TiAlCu3 (space group R3m) by MACE-MPA-0 (machine-learned potential) (remark: doubtful: the cell and its end members may not have kept one structure) => energy of mixing from TiCu4 and TiAl4 in the I4/m structure -28.37 meV/atom